DFT results

| Crystal | Symmetry | Case | Method | Remark | Mean in-plane stress (negative in compression) [GPa] |
|---|---|---|---|---|---|
| GeSiN$_{2}$O | No. 8 | +1.5% equibiaxial strain in (001) | DFT-PBE | - | 4.233 |
| ordered Ba$_{0.5}$Sr$_{0.5}$ZrO$_{3}$ | No. 38 | +1.5% equibiaxial strain in (010) | DFT-PBE | - | 3.849 |
| CdZn9 | Amm2 | +1.5% biaxial strain in the (001) plane | DFT-r2SCAN | - | 1.704 |
| Ge2Ga2Te5 | P-3m1 | +1% biaxial strain in the (0001) plane | DFT (LDA) | - | 0.834 |
| GeSi$_{2}$N$_{4}$ | No. 11 | -3% equibiaxial strain in (001) | DFT-PBEsol | - | -13.33 |
| Cd2AlIn3O8 | R-3m | +2.4% biaxial strain in the (0001) plane | DFT-PBE | - | 5.671 |
| Cu3PdN | Pm-3m | -1.5% biaxial strain in the (110) plane | WC | doubtful | -4.181 |
| Ga$_{2}$InLuO$_{6}$ | No. 164 | (0001)-plane biaxial strain: -3%, cell clamped out of plane | DFT-PBEsol | - | -14.86 |
| CuNi$_{2}$Co$_{2}$ | No. 160 | +0.75% equibiaxial strain in (0001) | DFT (LDA) | doubtful | 3.752 |
| Mg2GeSiO6 | R3 | +2% biaxial strain in the (0001) plane, other dimensions held | DFT-PBEsol | - | 9.836 |
| ordered Ba$_{0.5}$Sr$_{0.5}$TiO$_{3}$ | No. 123 | (100)-plane biaxial strain: +2.4%, cell clamped out of plane | DFT-PBE | - | 8.129 |
| Zn$_{3}$Ag | No. 187 | (0001)-plane biaxial strain: +3.6%, cell clamped out of plane | DFT-r2SCAN | - | 6.428 |